DFT results

NiAg in #123; r2SCAN; near-Fermi-level density of states (DOS, window half-width ≈ 0.2 eV) 1.022 states/eV per atom; Fermi velocity averaged over the Fermi surface 3.506 10⁵ m/s; degree of spin polarisation around E_F -67.03 %; highest spin magnetic moment among all atomic sites 0.416 μB
FePb2 in P42/mnm; PBEsol; near-Fermi-level density of states (DOS, window half-width ≈ 0.2 eV) 0.975 states/eV per atom; degree of spin polarisation around E_F -47.29 %; highest spin magnetic moment among all atomic sites 1.234 μB